With LDA, we obtain for GeSi5 (space group P3m1) a formation energy of 0.00 eV per atom.
With optB88-vdW, we obtain for Ta2Al3Pb (space group Fmmm) a calculated band gap of 0.00 eV.